DFT results

| compound | case | method | remark | result |
|---|---|---|---|---|
| the reaction Ir(CH2CHCH2)3* → Ir(CH2CHCH2)2(CH2CCH2)* + H* on Ir(111) precovered with 3.7 NH per nm² | 1.61 nm² cell | rev-vdW-DF2 | counts from the reactant's rearranged layer; the top may be too high, as its layer is in a higher form than the reactant's; the search may have missed a lower arrangement of the layer; the barrier may be too low, as DFT didn't follow the whole path | C-H distance in the transition state (breaking bond) 1.38 Å; magnitude of the transition state's imaginary frequency (rigid slab) 47 cm-1; net Bader charge on the adsorbate in the transition state -0.11 e; zero-point correction to the forward barrier -0.10 eV |
| conversion of adsorbed Rh(acac)3 and adsorbed atomic oxygen into adsorbed Rh(CH$_{3}$C(O)CHC(CH$_{2}$)O)(acac)2 and adsorbed OH on Rh(100) | acac: acetylacetonate | rev-vdW-DF2 | - | C-H distance in the transition state (breaking bond) 1.35 Å; H-O distance in the transition state (forming bond) 1.36 Å; magnitude of the transition state's imaginary frequency (rigid slab) 1437 cm-1; net Bader charge on the adsorbate in the transition state -1.08 e; zero-point correction to the forward barrier -0.10 eV |
| dissociation of acac* to CH$_{3}$C(O)CHC(CH$_{2}$)O* + H* on the NiAl(100) surface with Al termination | acac: acetylacetonate | rev-vdW-DF2 | - | C-H distance in the transition state (breaking bond) 1.58 Å; magnitude of the transition state's imaginary frequency (rigid slab) 893 cm-1; net Bader charge on the adsorbate in the transition state -3.33 e; zero-point correction to the forward barrier -0.14 eV |